DFT results

- MgMn2Au2Sn in Imm2: DFT-r2SCAN (remark: not the ground state) mean distance from Au to its 6 nearest neighbours 2.707 Å